{"formula": "Al7Mo", "sg": "Pm-3", "xc": "PET-MAD-S 1.6 (machine-learned potential)", "polycrystalline P-wave velocity [km s⁻¹]": 7.255, "polycrystalline shear wave velocity [km s⁻¹]": 4.099, "Debye temperature from elastic wave velocities [K]": 542.0}
{"formula": "rock-salt LaN", "sg": "Fm-3m", "xc": "AM05", "polycrystalline P-wave velocity [km s⁻¹]": 5.583, "polycrystalline shear wave velocity [km s⁻¹]": 3.117, "Debye temperature from elastic wave velocities [K]": 393.4, "measured": "Debye temperature 300 K (calorimetric)"}
{"formula": "RuGa", "sg": "Pm-3m", "case": "on the lattice of RuSi", "xc": "PET-OMAD-S (machine-learned potential)", "polycrystalline P-wave velocity [km s⁻¹]": 6.389, "polycrystalline shear wave velocity [km s⁻¹]": 3.251, "Debye temperature from elastic wave velocities [K]": 469.8}
{"formula": "rock-salt InN", "xc": "CHGNet 0.3.0 (machine-learned potential)", "polycrystalline P-wave velocity [km s⁻¹]": 4.231, "polycrystalline shear wave velocity [km s⁻¹]": 2.063, "Debye temperature from elastic wave velocities [K]": 291.9, "measured": "InN (P63mc): Debye temperature 674 K (300 K)"}
{"formula": "vacancy-ordered double perovskite Rb2SnBr6", "sg": "Fm-3m", "xc": "MACE-MPA-0 (machine-learned potential)", "polycrystalline P-wave velocity [km s⁻¹]": 2.029, "polycrystalline shear wave velocity [km s⁻¹]": 1.151, "Debye temperature from elastic wave velocities [K]": 113.9}
{"formula": "rock-salt YSb", "sg": "Fm-3m", "xc": "CHGNet 0.3.0 (machine-learned potential)", "polycrystalline P-wave velocity [km s⁻¹]": 3.402, "polycrystalline shear wave velocity [km s⁻¹]": 1.370, "Debye temperature from elastic wave velocities [K]": 148.6}
{"formula": "PtP2", "sg": "Pa-3", "case": "on the lattice of PtAs2", "xc": "PET-OMAD-S (machine-learned potential)", "polycrystalline P-wave velocity [km s⁻¹]": 4.973, "polycrystalline shear wave velocity [km s⁻¹]": 3.248, "Debye temperature from elastic wave velocities [K]": 405.0}
{"formula": "CdO", "sg": "Fm-3m", "xc": "PET-OMat-S (machine-learned potential)", "polycrystalline P-wave velocity [km s⁻¹]": 4.793, "polycrystalline shear wave velocity [km s⁻¹]": 2.330, "Debye temperature from elastic wave velocities [K]": 325.8, "measured": "Debye temperature 255 K (NaCl structure, diffraction, neutral-atom scattering factors, X-ray Debye-Waller factors)"}
{"formula": "fcc Ru", "xc": "GFN1-xTB (tight binding)", "polycrystalline P-wave velocity [km s⁻¹]": 5.898, "polycrystalline shear wave velocity [km s⁻¹]": 3.552, "Debye temperature from elastic wave velocities [K]": 484.7, "measured": "Ru (hcp, P63/mmc): longitudinal speed of sound 6534 m/s, transverse speed of sound 3740 m/s, or 3.74 km/s; Ru (hexagonal, P63/mmc): Debye temperature 600 K (approximate)"}
{"formula": "ZnCd3Te4", "sg": "P-43m", "xc": "MACE-MPA-0 (machine-learned potential)", "polycrystalline P-wave velocity [km s⁻¹]": 3.147, "polycrystalline shear wave velocity [km s⁻¹]": 1.560, "Debye temperature from elastic wave velocities [K]": 159.5}
{"formula": "LuRhCo", "sg": "Imma", "xc": "PBEsol", "polycrystalline P-wave velocity [km s⁻¹]": 4.270, "polycrystalline shear wave velocity [km s⁻¹]": 2.210, "Debye temperature from elastic wave velocities [K]": 296.8}
{"formula": "Ti2CrPt", "sg": "Fm-3m", "xc": "PET-OMat-S (machine-learned potential)", "polycrystalline P-wave velocity [km s⁻¹]": 5.402, "polycrystalline shear wave velocity [km s⁻¹]": 2.781, "Debye temperature from elastic wave velocities [K]": 378.0}